Computed values

Task: estimate the r²SCAN result for Ta2RhPd in P4/mmm.
Answer: E$_{form}$ -0.4 eV/atom